DFT results

dissociation of gaseous RhH(CO) into RhH and CO
functional: CCSD(T)//ωB97X-D3(BJ)
remark: not checked against measurements; some of this molecule's thresholds have a large triples correction
bond dissociation energy at 0 K: 2.14 eV

the gas-phase dissociation F2 → F + F, parent molecule: fluorine
functional: r²SCAN-D4//ωB97X-D3(BJ)
remark: not checked against measurements
bond dissociation energy at 0 K: 1.60 eV

H atom loss from gaseous SnH₂Cl₂ to form SnHCl₂
functional: B2GP-PLYP-D3(BJ)//ωB97X-D3(BJ)
remark: not checked against measurements
bond dissociation energy at 0 K: 2.95 eV

F atom loss from gaseous IrF₂(OH) to form IrF(OH)
functional: B2GP-PLYP-D3(BJ)//ωB97X-D3(BJ)
remark: not checked against measurements
bond dissociation energy at 0 K: 3.39 eV

gas-phase dissociation GeMe3(SiCl3) → GeMe3 + SiCl3
functional: PBE0-D3(BJ)//ωB97X-D3(BJ)
remark: not checked against measurements
bond dissociation energy at 0 K: 3.28 eV

gas-phase dissociation GeH2(OMe)2 → GeH(OMe)2 + H
functional: ωB97M-V//ωB97X-D3(BJ)
remark: not checked against measurements
bond dissociation energy at 0 K: 3.48 eV

the gas-phase dissociation AsClBr → AsCl + Br
functional: B2GP-PLYP-D3(BJ)//ωB97X-D3(BJ)
remark: not checked against measurements
bond dissociation energy at 0 K: 2.58 eV

gas-phase dissociation AlCpCl2 → AlCl2 + Cp
functional: ωB97M-V//ωB97X-D3(BJ)
remark: not checked against measurements
bond dissociation energy at 0 K: 3.52 eV

gas-phase dissociation Si(nPr)(OMe) → Si(nPr) + OCH3
functional: PBE0-D3(BJ)//ωB97X-D3(BJ)
remark: not checked against measurements
bond dissociation energy at 0 K: 4.43 eV

gas-phase dissociation PGMEA → CH3OCH2C(CH3)OC(O)CH3 + H, parent molecule: 1-methoxy-2-propyl acetate
functional: PBE0-D3(BJ)//ωB97X-D3(BJ)
remark: not checked against measurements
bond dissociation energy at 0 K: 3.97 eV

vapor-phase Bi(OH) splitting into one bismuth atom and OH
functional: PBE0-D3(BJ)//ωB97X-D3(BJ)
remark: not checked against measurements
bond dissociation energy at 0 K: 2.70 eV

the gas-phase dissociation Ni(EtCp)(OH) → Ni(EtCp) + OH
functional: ωB97M-V//ωB97X-D3(BJ)
remark: not checked against measurements
bond dissociation energy at 0 K: 4.03 eV

vapor-phase Zr(NH₂) splitting into one zirconium atom and NH₂
functional: r²SCAN-D4//ωB97X-D3(BJ)
remark: not checked against measurements; a ground state's spin is unsure; an atom's spin-orbit lowering may be too small
bond dissociation energy at 0 K: 3.95 eV

the gas-phase dissociation GeCl2(NCMe) → GeCl2 + MeCN, NCMe: acetonitrile
functional: r²SCAN-D4//ωB97X-D3(BJ)
remark: not checked against measurements
bond dissociation energy at 0 K: 0.49 eV

gas-phase dissociation GaHEt → GaEt + H
functional: r²SCAN-D4//ωB97X-D3(BJ)
remark: not checked against measurements
bond dissociation energy at 0 K: 1.82 eV

gas-phase dissociation SnMe3(Me-amd) → SnMe2(Me-amd) + CH3, Me-amd: N,N'-dimethylacetamidinato
functional: ωB97M-V//ωB97X-D3(BJ)
remark: not checked against measurements
bond dissociation energy at 0 K: 2.92 eV

gas-phase dissociation AlMe2(tBu) → AlMe2 + tBu
functional: ωB97M-V//ωB97X-D3(BJ)
remark: not checked against measurements
bond dissociation energy at 0 K: 3.04 eV

F atom loss from gaseous TiF₂(NH₃) to form TiF(NH₃)
functional: B2GP-PLYP-D3(BJ)//ωB97X-D3(BJ)
remark: not checked against measurements; a ground state's spin is unsure
bond dissociation energy at 0 K: 6.72 eV

gas-phase dissociation HfCpBr2 → HfCpBr + Br
functional: r²SCAN-D4//ωB97X-D3(BJ)
remark: not checked against measurements; a ground state's spin is unsure
bond dissociation energy at 0 K: 4.73 eV

the gas-phase dissociation WHCl3 → WCl3 + H
functional: r²SCAN-D4//ωB97X-D3(BJ)
remark: not checked against measurements
bond dissociation energy at 0 K: 2.87 eV

gas-phase dissociation MgMe(OH) → MgMe + OH
functional: CCSD(T)//ωB97X-D3(BJ)
remark: not checked against measurements
bond dissociation energy at 0 K: 4.84 eV

the gas-phase dissociation LaEtCl2 → LaEtCl + Cl
functional: ωB97M-V//ωB97X-D3(BJ)
remark: not checked against measurements
bond dissociation energy at 0 K: 5.47 eV

the gas-phase dissociation HfHCl3 → HfHCl2 + Cl
functional: CCSD(T)//ωB97X-D3(BJ)
remark: not checked against measurements
bond dissociation energy at 0 K: 5.39 eV

the gas-phase dissociation SnEt4 → SnEt3 + C2H5
functional: ωB97M-V//ωB97X-D3(BJ)
remark: not checked against measurements
bond dissociation energy at 0 K: 2.77 eV

the gas-phase dissociation GaCl(NMe2)2 → GaCl(NMe2) + NMe2
functional: r²SCAN-D4//ωB97X-D3(BJ)
remark: not checked against measurements
bond dissociation energy at 0 K: 2.82 eV

the gas-phase dissociation ReO2(NMe2) → ReO(NMe2) + O
functional: ωB97M-V//ωB97X-D3(BJ)
remark: not checked against measurements
bond dissociation energy at 0 K: 7.11 eV

Br atom loss from gaseous GeBrI₂ to form GeI₂
functional: ωB97M-V//ωB97X-D3(BJ)
remark: not checked against measurements
bond dissociation energy at 0 K: 1.57 eV

the gas-phase dissociation OPh → Ph + O, parent molecule: phenoxyl radical
functional: r²SCAN-D4//ωB97X-D3(BJ)
remark: not checked against measurements
bond dissociation energy at 0 K: 5.47 eV

the gas-phase dissociation SiCl2(OSiH3) → SiCl2 + SiH3O
functional: ωB97M-V//ωB97X-D3(BJ)
remark: not checked against measurements
bond dissociation energy at 0 K: 3.61 eV

gas-phase dissociation SeMe(CF3) → SeMe + CF3
functional: B2GP-PLYP-D3(BJ)//ωB97X-D3(BJ)
remark: not checked against measurements
bond dissociation energy at 0 K: 2.66 eV

the gas-phase dissociation HNMe2 → NMe2 + H, parent molecule: dimethylamine
functional: PBE0-D3(BJ)//ωB97X-D3(BJ)
remark: not checked against measurements
bond dissociation energy at 0 K: 3.78 eV

gas-phase dissociation B(OMe)3 → B(OMe)2 + OCH3
functional: CCSD(T)//ωB97X-D3(BJ)
remark: not checked against measurements
bond dissociation energy at 0 K: 5.83 eV